- SnTiZrSe6 (P3m1): HSE06+D3 computed E_gap 0.7 eV
- Al3CoRu2 (P4/mmm): DFT-HSE06 formation enthalpy -0.7 eV/atom
- PdNaCsO2 (C2/m): DFT-r2SCAN (remark: doubtful) mh* (harmonic average over directions) 2.694 m0
- Ti3Ta4 (P6/mmm): SevenNet-l3i5 (machine-learned potential) lowest ω_opt(Γ) (< 0 if imaginary) 61.15 cm^-1
- IrNaTe2 (P63/mmc): DFT-PBEsol (remark: doubtful) average high-frequency dielectric constant 16.25, isotropically averaged refractive index n(λ → ∞) 4.031
- AlVB (Cmcm): vdW-DF2 electronic density of states near the Fermi level (within about 0.2 eV) 0.623 states/eV per atom
- high-pressure δ-V2O5, +1.5% shear strain between [001] and [010]: PET-MAD-S 1.6+D3(BJ) (machine-learned potential) energy relative to the unstrained structure 0.396 meV/atom, τ 0.762 GPa
- Pd3LaSi (P4mm): DFT-r2SCAN mean atomic volume 19 Å³/atom
- CuAgHgSnS4 (I-4): DFT-PBEsol mean atomic volume 22 Å³/atom
- Ge2TiF8 (C2/m): DFT (LDA) (remark: doubtful: it relaxed to a cell whose proportions differ from the given one's by over 8%; without LO-TO splitting) ω_max(Γ) 616 cm^-1
- K2PdH2 (I4/mmm): DFT (LDA) computed smallest direct gap 1.122 eV
- GaInCuAuTe2Se2 (P1): DFT-r2SCAN (remark: doubtful: the gap is so narrow that the bands may be inverted) effective mass of electrons 0.05 m0
- Cu3HfS4 (P-43m): DFT-PBEsol mean atomic volume 20 Å³/atom
- SrCu3O4 (Cmmm), -0.5% uniaxial strain along [010]: MACE-MPA-0 (machine-learned potential) lowest ω_opt(Γ) (< 0 if imaginary) 90.25 cm^-1
- BiZn4CsAs2 (P4/mmm), +1% uniaxial strain along [001]: DFT-PBEsol lowest ω_opt(Γ) (< 0 if imaginary) -35.60 cm^-1
- Al7Ag2 (P-31m): EAM (force field) Voigt–Reuss–Hill shear modulus 27.49 GPa, modulus of elasticity (Hill average) 75.18 GPa, elastic stiffness constant C11 134.5 GPa, elastic stiffness constant C12 77.03 GPa, elastic stiffness constant C13 72.29 GPa, elastic stiffness constant C33 138.0 GPa